Simulation summary

Calculations on tetragonal Ni3Co4Ga (P4/mmm, #123) with r2SCAN+SOC yield a density of states within about 0.2 eV of the Fermi level of 0.819 states/eV per atom, a largest spin moment on one atom of 1.843 μB and a largest orbital moment on one atom, in size of 0.076 μB.
With PBEsol, we obtain for tetragonal Fe2PtNi3 (P4/mmm, #123) (-0.8% isotropic strain within the (001) plane) a lattice constant a of 2.544 Å, a lattice constant c of 10.68 Å, a density of 11.61 g/cm³, a mean distance to the nearest neighbour of 2.490 Å, a shortest distance from Pt to its first shell of neighbours of 2.544 Å and a longest distance from Pt to its first shell of neighbours of 2.634 Å.
With PBEsol, we obtain for monoclinic Na2Li2MgZnTe4 (Cm, #8) (uniaxial [010] strain of +3.6%, laterally clamped) a computed smallest direct gap of 0.997 eV.
With PBEsol, we obtain for monoclinic Ga6TeSSe (Cm, #8) a volume of 20.9 Å³/atom.